Simulation summary

At the OFR2 level, CaFeNiSi2 (F222) (remark: doubtful: it includes the strain energy of another functional's geometry) shows a ΔE_f of -0.56 eV per atom. At the r2SCAN meta-GGA level, Cu2Ag3Sn (Cmmm) shows a ΔE_f of 0.12 eV per atom.